DFT results

Calculations on the reaction CO* → C* + O* on Mo(110) precovered with 10.7 F per nm² (1.12 nm² cell) with harmonic transition-state theory on RPBE//rev-vdW-DF2 (remark: the layer has a lower arrangement that the search missed) yield a log10 of the backward rate constant in s⁻¹ (300 °C, per site at unit coverages) of -12.3.
With harmonic transition-state theory on optB88-vdW//rev-vdW-DF2, we obtain for the reaction Si2H6* + Cl* → SiH3SiH2* + HCl* on Ni-terminated δ-Ni2Si(100) (axes b < a < c) precovered with 5.7 Cl per nm² (1.05 nm² cell) (remark: the same calculation in rev-vdW-DF2 missed its lab check on clean surfaces' barriers; an adsorbed state may be short-lived; the layer rearranges into a higher form than its reference, and a lower one may exist; an adsorbate has partly split) a log10 of the backward rate constant in s⁻¹ (300 °C, per site at unit coverages) of 2.7.
With harmonic transition-state theory on optB88-vdW//rev-vdW-DF2, we obtain for the step from cyclo[CH(O)CHCH₂CH₂CHCH]* and O* (initial state) to cyclo[CH(O)CHCHCH₂CHCH]* and OH* (final state) on the Rh(100) facet (remark: the same calculation in rev-vdW-DF2 missed its lab check on barriers; a lower minimum than the products' lies just after the saddle) a log10 of the backward rate constant in s⁻¹ (300 °C, per site at unit coverages) of -2.2.
Calculations on the reaction AlH(CH3)2* → AlH(CH3)* + CH3* on Al/Rh-terminated RhAl(110) precovered with 3.0 PF3 per nm² (1.01 nm² cell) with harmonic transition-state theory on RPBE//rev-vdW-DF2 (remark: a bond is so stretched that an adsorbate may be little more than its pieces; the layer rearranges into a higher form than its reference, and a lower one may exist) yield a log10 of the backward rate constant in s⁻¹ (300 °C, per site at unit coverages) of 4.6.